Calculated properties

Q: What does DFT-r2SCAN give for MoPt2 (#71)?
A: The formation enthalpy is -0.39 eV/atom.

Q: What does PET-OMat-S (machine-learned potential) give for triiron silicide (#223)?
A: The formation enthalpy is -0.28 eV/atom.
Experimentally, Fe3Si (Fm-3m) has a formation enthalpy of -93.8 kJ/mol (298 K).

Task: estimate the DFT-r2SCAN result for ordered TlAgSe0.5S0.5 (#99) (periodic 1/1 multilayer).
Answer: formation enthalpy -0.29 eV/atom

Task: estimate the DFT (LDA) result for TaNbNi3 (#11) (periodic 2/2 multilayer) (remark: doubtful: it includes the strain energy of another functional's geometry).
Answer: formation enthalpy -0.26 eV/atom

Q: What does DFT-r2SCAN give for Rb2AgP (#63)?
A: The formation enthalpy is -0.41 eV/atom.

Task: estimate the PET-OMat-S (machine-learned potential) result for ZrTiMn4 (F-43m).
Answer: formation enthalpy -0.26 eV/atom

Task: estimate the DFT-PBEsol result for Sc3Ru2Co (#123).
Answer: formation enthalpy -0.46 eV/atom

Task: estimate the PET-MAD-S 1.6 (machine-learned potential) result for RhAuCd2In2 (#123) (periodic 2/2 multilayer).
Answer: formation enthalpy -0.24 eV/atom

Q: What does DFT-HSE06 give for HfSc2Au (#123) (remark: doubtful: it includes the strain energy of another functional's geometry)?
A: The formation enthalpy is -0.36 eV/atom.

Q: What does MACE-MPA-0 (machine-learned potential) give for YSe2 (Immm)?
A: The formation enthalpy is -1.55 eV/atom.

Task: estimate the SCAN result for TaTiSi2 (#11) (periodic 4/4 multilayer) (remark: doubtful: it includes the strain energy of another functional's geometry).
Answer: formation enthalpy -0.57 eV/atom

Q: What does r2SCAN+D3(BJ) give for phosphorus nitride dichloride (#36)?
A: The formation enthalpy is -0.79 eV/atom.
When P3N3Cl6 (Pnma) is measured, the formation enthalpy is -194.1 kcal/mol (298 K).